Computed values

compound	space group	system	theory	result
BiSb7	Pm	-	r²SCAN+rVV10	shear elastic modulus 24.8 GPa; modulus of elasticity 61.4 GPa; Poisson's ratio σ 0.23; ρ 7.02 g/cm^3; bulk modulus (K) 34.6 GPa; universal elastic anisotropy (A_U) 2.9
VZnAsO6	P-31c	-	r2SCAN	heat of formation -1.79 eV per atom
NiRhGa2	P4/mmm	-	r2SCAN	nickel electric field gradient (V_zz) 1.37 ×10²¹ V/m²; asymmetry parameter η of the Ni EFG tensor 0.00; Ni quadrupolar coupling magnitude 5.37 MHz; highest zero-field quadrupole resonance frequency of the Ni nuclei 2.69 MHz; rhodium electric field gradient (V_zz) 4.39 ×10²¹ V/m²; asymmetry parameter η of the Rh EFG tensor 0.00
Pa2TlCl8	P-1	-	r²SCAN+rVV10	density of states at the Fermi energy including spin-orbit interaction 0.42 per eV per atom
ordered Hf0.5Zr0.5Se3	Pm	-	r²SCAN+rVV10	avg. Bader charge (Hf) 2.04 e; avg. Bader charge (Zr) 1.96 e; avg. Bader charge (Se) -0.67 e
Nb3SI3Cl4	P3m1	-	r²SCAN+rVV10	calculated smallest valence-to-conduction band separation at the same k-point 1.04 eV; calculated E_g (with SOC) 0.90 eV
SnBiSbO6	P312	121Sb Mössbauer spectroscopy	r2SCAN	Sb isomer shift δ (vs. InSb) 7.86 mm/s; quadrupole coupling eQV_zz at the Sb site -1.87 mm/s; antimony electric field gradient (V_zz) 4.27 ×10²¹ V/m²; asymmetry parameter η of the Sb EFG tensor 0.00
Ga2ZnAgSr	I-4m2	-	r2SCAN	lightness (L*) 80; CIELAB a* -1; colour coordinate b* 4; CIELAB chroma C* 4
Ni2Sc2Si3	Cmcm	-	r2SCAN	avg. Bader charge (Sc) 1.54 e; avg. Bader charge (Ni) -0.57 e; avg. Bader charge (Si) -0.65 e
SnAu2Sc3	Cmmm	-	r2SCAN	bare plasma frequency ω_pl 3.81 eV; RMS Fermi velocity 4.31 ×10⁵ m/s; ρλ 15.7 ×10⁻¹⁶ Ω m²; plasma frequency along the direction where it is lowest 3.66 eV; maximum plasma energy ħω_p 3.97 eV; ρ_0λ along the best axis 15.1 ×10⁻¹⁶ Ω m²
Ga2Y2Ca	P4/mbm	-	r2SCAN	density of states at the Fermi energy 0.59 per eV per atom
silver indium telluride	R3m	-	r²SCAN+rVV10	stiffness matrix element C11 62.9 GPa; stiffness matrix element C12 41.9 GPa; stiffness matrix element C13 27.6 GPa; stiffness matrix element C33 61.5 GPa; stiffness matrix element C44 9.2 GPa; stiffness matrix element C14 -3.8 GPa
CuTi2Ge2	C2/m	-	r2SCAN	mean interband ε″ (800–2500 nm) 31
Mn6Ta7	R-3m	-	r2SCAN	density of states at the Fermi energy 0.82 per eV per atom
ZnPd6	R-3m	-	r2SCAN	distance between the nearest palladium and zinc atoms 2.63 Å; shortest Pd–Pd distance 2.65 Å
Ni2Y3Ge7	Cmmm	-	r2SCAN	number of electrons in occupied 4d states per Y atom 2.2; normalized first moment of the occupied Y 4d projected density of states about E_F -3.07 eV; number of electrons in occupied 3d states per Ni atom 8.9; normalized first moment of the occupied Ni 3d projected density of states about E_F -2.67 eV; number of electrons in occupied 4s states per Ge atom 1.4; normalized first moment of the occupied Ge 4s projected density of states about E_F -8.83 eV